First-principles data

Formula & Symmetry & Case & Method & Remark & Lower wavelength bound of a waveguide's anomalous-dispersion regime [nm] \\
\hline
Tl2BaSnTe4 & I-42m & - & MPB, on r²SCAN with the gap of HSE06 & the shortest wavelength that was tried & 1317 \\
zinc-blende AlAs & F-43m & gap: G0W0 & MPB, on r²SCAN with the gap of G0W0@r²SCAN & - & 636 \\
orthorhombic TlWSbO$_6$ & Ima2 & - & MPB, on r²SCAN+rVV10 with the gap of HSE06 & - & 700 \\
LiNb2O5 & Cmcm & - & MPB, on r²SCAN with the gap of HSE06 & the shortest wavelength that was tried & 2174 \\
chalcopyrite AgGaSe$_2$ & I$\bar{4}$2d & - & MPB, on r²SCAN+rVV10 with the gap of HSE06 & - & 992 \\
orthorhombic PbIn$_2$O$_5$ & Pnma & - & MPB, on r²SCAN with the gap of HSE06 & the shortest wavelength that was tried & 1098 \\
cubic Sr$_3$CaO$_4$ & Pm$\bar{3}$m & - & MPB, on r²SCAN with the gap of HSE06 & - & 671 \\
1:2 ordered perovskite Ba$_3$MgTa$_2$O$_9$ & - & - & MPB, on r²SCAN with the gap of HSE06 & - & 586 \\
La2Si3O9 & P63/m & - & MPB, on r²SCAN with the gap of HSE06 & - & 615 \\
Mg2OS & Pmmn & - & MPB, on r²SCAN with the gap of HSE06 & - & 646 \\
tetragonal CaGeN$_2$ & I$\bar{4}$2d & - & MPB, on r²SCAN with the gap of HSE06 & - & 587 \\
double perovskite Ba2MgWO6 & Fm-3m & gap: G0W0 & MPB, on r²SCAN with the gap of G0W0@r²SCAN & - & 605 \\
In4Sb2S9 & P-3c1 & - & MPB, on r²SCAN with the gap of HSE06 & - & 992 \\
trigonal KAlTiO$_4$ & P31c & - & MPB, on r²SCAN with the gap of HSE06 & - & 764 \\
stishovite (SiO$_2$) & - & - & MPB, on r²SCAN with the gap of HSE06 & - & 414 \\
orthorhombic Os$_2$Si$_3$ & Pbcn & - & MPB, on r²SCAN with the gap of HSE06 & the shortest wavelength that was tried & 967 \\
tetragonal GaSiO$_3$ & P4$_3$2$_1$2 & - & MPB, on r²SCAN with the gap of HSE06 & - & 763 \\
ZnTe & - & - & MPB, on r²SCAN+rVV10 with the gap of HSE06 & - & 761 \\
tetragonal MgCdGe$_2$As$_4$ & I$\bar{4}$ & - & MPB, on r²SCAN+rVV10 with the gap of HSE06 & - & 1253 \\
monoclinic HgTeO$_4$ & P2/c & - & MPB, on r²SCAN with the gap of HSE06 & - & 680 \\
chalcopyrite ZnGeAs$_2$ & - & - & MPB, on r²SCAN with the gap of HSE06 & the shortest wavelength that was tried & 1327 \\
rhombohedral K$_4$Ta$_3$NbO$_{12}$ & R$\bar{3}$m & - & MPB, on r²SCAN with the gap of HSE06 & - & 718 \\
monoclinic AgGaOS & P2$_1$/c & - & MPB, on r²SCAN with the gap of HSE06 & - & 868 \\
orthorhombic Sr$_2$Sc$_2$O$_5$ & Cmce & - & MPB, on r²SCAN with the gap of HSE06 & - & 595 \\